First-principles data

r2SCAN + Landauer transport predicts that interstitial O at the asymmetric 35.4° grain boundary (1 -4 1)/(-11 -4 5) (Σ27) in fcc Cu (site ranked 65 of 91 from the most stable by a learned potential, 1.23 solute atoms per nm²) (remark: this method missed its lab check on pure metals' clean boundaries) has a specific resistance added to the clean boundary's of 0.143 fΩ m², a specific resistance of 0.310 fΩ m², a mean electron reflection probability of 25.9 % and a Landauer conductance per area of 0.8375 ×10¹⁵ S/m².
LAK + Landauer transport predicts that Mg segregated to the Σ3 (111)[1-10] symmetric tilt GB in body-centred cubic Mo (substituting for Mo, 1.45 solute atoms per nm²) (remark: the same calculation in r2SCAN missed its lab check on pure metals' clean boundaries; may not be converged) has a specific resistance added to the clean boundary's of 0.027 fΩ m², a specific resistance of 0.834 fΩ m², a mean electron reflection probability of 49.2 % and a Landauer conductance per area of 0.5898 ×10¹⁵ S/m².
LAK + Landauer transport gives Si impurity at the hcp Ru (10-12)[1-210] symmetric tilt GB (substituting for Ru, 5.84 solute atoms per nm²) (remark: the same calculation in r2SCAN missed its lab check on pure metals' clean boundaries; may not be converged) a specific resistance added to the clean boundary's of 0.022 fΩ m², a specific resistance of 0.572 fΩ m², a mean electron reflection probability of 50.0 % and a Landauer conductance per area of 0.8738 ×10¹⁵ S/m².
PBEsol + Landauer transport predicts that the Mo-substituted Σ5 (310)[001] STGB (Al site) of CsCl-type RuAl (3.55 solute atoms per nm²) (remark: the same calculation in r2SCAN missed its lab check on pure metals' clean boundaries; the solute hardly binds there; the solute's site lies off the boundary plane; may not be converged) has a specific resistance added to the clean boundary's of 0.18 fΩ m², a specific resistance of 2.43 fΩ m², a mean electron reflection probability of 76.1 % and a Landauer conductance per area of 0.3136 ×10¹⁵ S/m².
PBEsol + Landauer transport predicts that interstitial N at the Σ5 (310)[001] symmetric tilt grain boundary in CsCl-type NiAl (3.86 solute atoms per nm²) (remark: the same calculation in r2SCAN missed its lab check on pure metals' clean boundaries; the solute changed the boundary's structure) has a specific resistance added to the clean boundary's of 0.331 fΩ m², a specific resistance of 0.887 fΩ m², a mean electron reflection probability of 47.2 % and a Landauer conductance per area of 0.5317 ×10¹⁵ S/m².
PBEsol + Landauer transport predicts that the fcc Rh Σ9 (221)[1-10] symmetrical tilt grain boundary containing P (interstitial, 2.31 solute atoms per nm²) (remark: the same calculation in r2SCAN missed its lab check on pure metals' clean boundaries; may not be converged) has a specific resistance added to the clean boundary's of 0.077 fΩ m², a specific resistance of 0.484 fΩ m², a mean electron reflection probability of 52.1 % and a Landauer conductance per area of 1.075 ×10¹⁵ S/m².